Computed values

Task: estimate the DD-PBE0 result for amorphous indium gallium zinc oxide (In:Ga:Zn = 1:3:2 in atomic ratio) with interstitial oxygen (site mean) (remark: a learned potential made the glass; not checked against measurements; it may sooner change its charge at some sites; a lower hop is often missed).
Answer: lowest single-hop barrier (charge -2, the spare oxide ion moves on) 0.96 eV

Q: What does HSE06 ΔSCF on r2SCAN geometries give for B_Ga-Sn_Ga in wurtzite GaN [P63mc, No. 186] (charge +1, atom: B with 4 N at 1.63 to 1.69 Å, part of the defect) (remark: such values missed their lab check, which had only other elements)?
A: The ΔEB(B 1s) relative to B_Ga (q = 0) is 0.46 eV.

Task: estimate the r2SCAN result for C on N's site next to a vacancy of N in BN [F-43m] (charge +2, Cs symmetry).
Answer: length of the shortest C–B bond at the defect center 1.479 angstrom and total spin magnetic moment 0 Bohr magnetons

Task: estimate the PBEsol on r2SCAN geometries result for the recoil ejection of O from the surface of fluorinated α-Al2O3(0001), with 15.3 bridging F per nm² (kick 50° from the outward normal at a random open azimuth to the O atom, which has 4 O-Al bonds to the surface and lies 2.07 Å below the highest atom, 1.37 nm² cell at 0 K) (remark: not checked against measurements).
Answer: energy to remove a neutral O atom to infinity without relaxation 10.42 eV

Q: What does r2SCAN with HSE06 band edges give for the Fe_i defect in MgAl2O4 spinel (μi = μi(pure element) for every species) (remark: a lower state may be missing; not checked against measurements)?
A: The ΔHf (EF = E_VBM + Eg/2) is 4.53 eV and the lowest-formation-energy charge state at midgap is 2 e.

Q: What does detailed balance with unit sticking on optB88-vdW//rev-vdW-DF2 give for HI(ads) on Ni2Al3(10-11) with Al termination (remark: the same calculation in rev-vdW-DF2 missed its lab check on binding energies; some starts fell apart, so it may be short-lived)?
A: The log10(kd/s⁻¹) for desorption at 200 °C is 10.0, the log10(kd/s⁻¹) for desorption at 300 °C is 10.7 and the log10(kd/s⁻¹) for desorption at 400 °C is 11.2.

Q: What does r2SCAN give for Zr migration by the vacancy mechanism in TiSi [Pnma] (on Ti's site, paired with a vacancy of Ti, axes b < c < a)?
A: The Bader charge of Zr in the lowest-energy configuration is 1.33 e, the μ(Zr) in the lowest-energy state is 0 Bohr magnetons, the ground-state relaxation volume is 4.1 Å^3, the nearest zirconium-silicon separation in the lowest-energy state is 2.63 angstrom and the nearest zirconium-titanium separation in the lowest-energy state is 3.19 angstrom.

Task: estimate the PBE0-D3(BJ)/SMD//B3LYP-D4 result for the HF-induced Si-Si cleavage of the SiGe model cluster Si(OH)3-Si(GeH3)3 in water (3 additional explicit water molecules, 1 M etchant, associative mechanism) (remark: this method missed its lab check).
Answer: reactant-complex free energy at 25 °C, referenced to the free reactants 11.6 kJ/mol, ΔG_TS1 referenced to the separate reactants (Si–F bond making and H transfer, T = 25 °C) 54.0 kJ/mol, relative free energy ΔG of the adduct IM1 at 25 °C (separated reactants taken as zero) 35.0 kJ/mol, Gibbs free energy of TS2 (Si–Si bond cleavage) relative to the separated reactants at 25 °C 57.9 kJ/mol, second-intermediate free energy referenced to the free reactants (bond broken, entering group bonded to the centre, 25 °C) 35.3 kJ/mol and free energy at 25 °C of the third activated complex (3 hydrogen transfers) with the separated reactants taken as zero 40.6 kJ/mol

Q: What does r2SCAN give for a Ga atom (neighbours O at 1.83, 1.85, 1.88 and 2.00 Å; nearest metal Zn at 3.10 Å; 2.0 Å from the defect) at an O vacancy (charge +2; the missing O was bonded to 1 Ga and 3 Zn; nearest metals Ga at 2.0 Å, Zn at 2.1 Å, Zn at 2.7 Å, Zn at 2.8 Å and Ga at 3.4 Å) in amorphous In-Ga-Zn oxide (In:Ga:Zn = 1:3:6) (remark: not checked against measurements; a learned potential made the glass; without the cell's charged background, about 0.2 eV higher per unit of positive charge; with the core hole its sign may differ)?
A: The initial-state chemical shift of the Ga 1s binding energy from its mean in the defect-free film is 0.68 eV and the initial-state Ga 1s core-level binding energy shift relative to the same atom in the defect-free structure is 0.59 eV.

Q: What does RPBE ΔSCF on r2SCAN+rVV10 geometries give for an N atom (bonded to 2 C and Zr, and to Ta of the surface; N-C 1.47 to 1.48 Å, N-Zr 2.18 Å, N-surface Ta 2.34 Å) of intact adsorbed Zr(NEtMe)4 on bare cubic TaN(100), distorted (coverage 0.65 per nm²) (remark: not checked against measurements; the thin slab distorts; the surface is metastable, as it has a lower form; the slab is probably too thin, so it may be 0.4 eV off; the hole is probably overscreened in this small cell)?
A: The core-level N 1s binding-energy shift (relative to N bonded to 2 C and Zr in gaseous Zr(NEtMe)4, after adding the adsorbate-free surface's work function) is 0.08 eV.

Task: estimate the RPBE//rev-vdW-DF2 result for the reaction Pt(CH2CHCH2)2* → Pt(CH2CHCH2)* + CH2CHCH2* on Si-terminated PtSi(011) (axes b < a < c) precovered with 15.8 Si per nm² (1.58 nm² cell) (remark: the surface itself rearranges; the barrier may be far too high, as the path may not begin at the reactant's lowest pose; the search may have missed a lower arrangement of the layer).
Answer: Ea from the adsorbed reactant 0.83 eV

Task: estimate the RPBE result for Mn diffusion along the Σ17 (410)[001] symmetric tilt grain boundary in fcc Cu (remark: the same calculation in r2SCAN missed its lab check).
Answer: migration barrier of the Mn_Cu–V_Cu complex in the [001] direction 0.80 eV and migration barrier of the Mn_Cu–V_Cu complex in the [1-40] direction 1.24 eV

Task: estimate the r2SCAN+rVV10//rev-vdW-DF2 result for SiH3CH3(ads) on TiSi2(111) (C54 phase, Si-terminated, precovered with CH3CH(CH3)O at 4.4 × 10¹⁴ cm⁻²) (slab cell with a surface area of 1.36 nm²) (remark: the same calculation in rev-vdW-DF2 missed its lab check on clean surfaces; the surface itself rearranges; the layer rearranges into a lower form than its reference; an adsorbed state may be short-lived; the search may have missed a lower arrangement of the layer).
Answer: adsorption energy E_ads (negative = bound) -0.19 eV

Task: estimate the rev-vdW-DF2//r2SCAN+rVV10 result for the removal of one surface atom as Ge(g) on Ge(111), with one H on each top Ge atom, after adsorbing 1.6 O per nm² (1.25 nm² cell) (remark: not checked against measurements; an upper bound).
Answer: removal energy of the most easily removed site found, with surface species providing any ligands 5.06 eV

Task: estimate the BEEF-vdW on rev-vdW-DF2 geometries result for an ordered monolayer of the alcohol C10H5F17O (R-OH → RO* + H*, R = 1H,1H,2H,2H-perfluorodecyl, H* on a surface anion) on clean rutile TiO2 (110) surface (2-molecule cell, 3.49 molecules/nm²) (remark: this kind of calculation missed its lab check; sensitive to the slab's thickness; such changes were mostly too negative; protons moved, so the layer isn't quite the equation's product).
Answer: change in work function after coating, taken as the vacuum-level step with band bending neglected -0.10 eV

Task: estimate the r2SCAN+rVV10 result for a single Si atom adsorbed on Rh(110) (remark: not checked against measurements; the slab's magnetism may be an artefact).
Answer: adatom adsorption energy E_ads (gas-phase atom as zero, negative if bound) -6.758 eV

Q: What does HSE06 give for substitutional K on the Zn site in Zn4SeS3 [P-43m] (ordered alloy, chemical potentials referenced to the elemental phases) (remark: a lower state may be missing; not checked against measurements)?
A: The ΔHf (EF = E_VBM + Eg/2) is 1.75 eV, the lowest-formation-energy charge state at midgap is -1 e, the energy of formation for net charge +1 with the electron chemical potential at the VBM is 2.40 eV, the energy of formation for net charge 0 with the electron chemical potential at the VBM is 2.79 eV and the energy of formation for net charge -1 with the electron chemical potential at the VBM is 3.27 eV.

Q: What does r2SCAN give for an O atom (bonded to 4 In; 2.73 Å from the defect) at an O vacancy with one H 2.8 Å away (charge -1; as H on metal; the missing O was bonded to 2 In and 1 Zn; the metals nearest to the vacant site are In at 1.8 Å, Zn at 1.9 Å, In at 2.5 Å, Zn at 2.7 Å and In at 3.6 Å) in amorphous indium-zinc oxide (5:1 In:Zn) (remark: such values missed their lab check; a learned potential made the glass; it may ionize in a larger cell; metals trap two of the electrons, and in HSE06 such forms are almost never as stable as charge +1)?
A: The electric quadrupole coupling constant C_Q of the O-17 nucleus is 2.19 MHz and the ηQ is 0.41.

Task: estimate the rev-vdW-DF2 result for an ordered monolayer of the phosphonic acid C8H19O3P (R-PO(OH)2 → RPO3H* + ½ H2, R = octyl) on (111) face of bare nickel (1-molecule cell, 4.81 molecules/nm²) (remark: this kind of calculation missed its lab check; such tilts were far too large).
Answer: chain tilt θt away from the perpendicular to the surface 20 deg

Task: estimate the r2SCAN with a full core hole result for an O atom (of a hydroxyl; neighbours Ga at 1.96 Å (which has 4 O), Zn at 2.04 Å (5 O), In at 2.52 Å (6 O); H at 0.984 Å; 0.98 Å from the defect) at interstitial H (charge +1; as a hydroxyl; nearest metals Ga at 2.4 Å, Zn at 2.5 Å, In at 2.9 Å, Zn at 2.9 Å and Zn at 3.0 Å) in underdense amorphous InGaZnO4 of density 5.24 g/cm³ (smeared by 1 eV, energy axis anchored to the peak position measured for ZnO) (remark: such values missed their lab check; a learned potential made the glass; includes a lasting rearrangement of the glass).
Answer: oxygen K-edge photoabsorption onset (defined by σ reaching 0.25 Mb) 533.93 eV, spectral centroid Ec of the oxygen K-edge absorption in the range 528 to 548 eV 539.31 eV and X-ray energy at which the O K-edge absorption has its only peak 537.2 eV

Task: estimate the rev-vdW-DF2 result for a 180°-twisted heterobilayer of PtS2 atop HfS2 sliding from the stacking sequence AbC AcB to AbC BaC (registry given bottom first, anions in caps, strained to a shared lattice constant a) (remark: not checked against measurements).
Answer: τ_max for interlayer sliding out of AbC AcB stacking 400 MPa

Q: What does HSE06 give for Mg on Hf's site next to Ti on Hf's site in monoclinic HfO2 [P21/c] (net spin 0 μB at charge -2 and 1 μB at charge -3) (remark: the pair isn't bound at some charges)?
A: The mass-weighted structural difference ΔQ = (Σ mi ΔR_i²)^½ between charge states -2 and -3 is 1.61 amu^½ Å and the max. atomic displacement, -2/-3 is 0.12 angstrom.

Q: What does r2SCAN give for the Sc_Al defect in rhombohedral LaAlO3 [R-3c, No. 167]?
A: The nearest-neighbour Sc–O distance, charge state 0 is 2.02 angstrom and the magnitude of the Sc displacement from its lattice site for defect charge 0 is 0.00 angstrom.

Q: What does r2SCAN+rVV10//rev-vdW-DF2 give for the reaction MeCpH* → (MeCp)* + H* on Si-terminated HfSi(210) (axes b < c < a) (MeCpH: 1-methylcyclopentadiene) (remark: not checked against measurements)?
A: The ΔE_rxn (species adsorbed separately) is -0.60 eV.